## Cu2SrTe2 (I4/mmm), -2.4% [100] uniaxial strain
PET-MAD-S 1.6+D3(BJ) (machine-learned potential) results
lowest optical phonon at the zone centre (negative if imaginary): 56.22 cm⁻¹

## tantalum monoarsenide (I41md), uniaxial strain ∥ [001]: +1.5%, transverse dimensions constant
AM05 results
lowest optical phonon at the zone centre (negative if imaginary): 123.6 cm⁻¹

## YScIn2N4 (I4/mmm)
DFT (LDA) results
lowest optical phonon at the zone centre (negative if imaginary): 63.31 cm⁻¹

## Al3Ag2Ta (P4mm)
hybrid DFT (HSE06) results
lowest optical phonon at the zone centre (negative if imaginary): 33.01 cm⁻¹